DFT results

Calculations on gaseous Fe(C6H6) (name: (benzene)iron) with ωB97M-V//ωB97X-D3(BJ) (remark: spin-contaminated) yield a Fe(3d) character of the hole left by vertical ionisation of 61 %, a C(2p) character of the hole left by vertical ionisation of 37 % and an RMS radius of the orbital vacated by vertical ionization of 1.5 Å.